| compound | space group | method | bulk modulus [GPa] |
|---|---|---|---|
| Ga4Al2As3P3 | C2 | PET-OMAD-S (machine-learned potential) | 73 |
| ordered PbS₀.₆₂₅Se₀.₃₇₅ | Cm | SevenNet-0 (machine-learned potential) | 46 |